First-principles data

When TlAgSe (TiNiSi type, Pnma) is measured, the density is 8.93 g/cm³ (X-ray diffraction). We ran r²SCAN+rVV10 on TlAgSe in P4/nmm, tetragonal and found that its crystallographic density D_x is 8.67 g cm⁻³, its decomposition energy ΔE_d (compound minus competing phases) is 5 meV/atom and its cohesive energy E_c is 3.04 eV atom⁻¹. When (NH4)2(Br3)Br in P-42m, tetragonal is calculated with r²SCAN+rVV10, the crystallographic density D_x is 2.77 g cm⁻³, the decomposition energy ΔE_d (compound minus competing phases) is 21 meV/atom and the cohesive energy E_c is 2.94 eV atom⁻¹. We ran DFT-PBE on LaZn2Al in Cmcm, orthorhombic and found that its crystallographic density D_x is 5.62 g cm⁻³, its decomposition energy ΔE_d (compound minus competing phases) is 48 meV/atom, its cohesive energy E_c is 2.85 eV atom⁻¹ and its electronic DOS g(E_F) is 0.71 per eV per atom. When K3Mo4O13 in I4/mmm is calculated with DFT (r2SCAN), the crystallographic density D_x is 4.56 g cm⁻³, the decomposition energy ΔE_d (compound minus competing phases) is 68 meV/atom, the cohesive energy E_c is 5.26 eV atom⁻¹ and the electronic DOS g(E_F) is 0.06 per eV per atom. When Cs2PdI6 in I4/mmm is calculated with DFT (r2SCAN), the crystallographic density D_x is 4.91 g cm⁻³, the decomposition energy ΔE_d (compound minus competing phases) is 14 meV/atom and the cohesive energy E_c is 2.37 eV atom⁻¹. We ran DFT (r2SCAN) on Fr2CdSnPo4 in C2 and found that its crystallographic density D_x is 6.55 g cm⁻³ and its decomposition energy ΔE_d (compound minus competing phases) is 2 meV/atom. We ran DFT (r2SCAN) on Na3Fe4As4 in P4mm and found that its crystallographic density D_x is 4.44 g cm⁻³, its decomposition energy ΔE_d (compound minus competing phases) is 24 meV/atom, its cohesive energy E_c is 3.37 eV atom⁻¹ and its electronic DOS g(E_F) is 0.31 per eV per atom. When Al5MoN4 in P3m1, trigonal is calculated with DFT (r2SCAN), the crystallographic density D_x is 4.07 g cm⁻³, the decomposition energy ΔE_d (compound minus competing phases) is 223 meV/atom, the cohesive energy E_c is 5.42 eV atom⁻¹ and the electronic DOS g(E_F) is 0.13 per eV per atom. When ThRhH5 in Pmc21, orthorhombic is calculated with DFT (r2SCAN), the crystallographic density D_x is 8.55 g cm⁻³, the decomposition energy ΔE_d (compound minus competing phases) is 58 meV/atom and the cohesive energy E_c is 3.69 eV atom⁻¹. Experiment gives BiMnO3 (perovskite) a density of 8.43 g/cm³ (from unit-cell volume). We ran r²SCAN+U+rVV10 on BiMnO3 in Cc and found that its crystallographic density D_x is 8.47 g cm⁻³, its decomposition energy ΔE_d (compound minus competing phases) is 8 meV/atom and its electronic DOS g(E_F) is 0.08 per eV per atom. We ran r²SCAN+rVV10 on SrCd2Sb2 in P-3m1 and found that its crystallographic density D_x is 6.11 g cm⁻³, its decomposition energy ΔE_d (compound minus competing phases) is -60 meV/atom and its cohesive energy E_c is 2.68 eV atom⁻¹. We ran DFT (r2SCAN) on VFe2Co in Fm-3m, cubic and found that its crystallographic density D_x is 7.62 g cm⁻³, its cohesive energy E_c is 4.81 eV atom⁻¹ and its electronic DOS g(E_F) is 0.611 per eV per atom.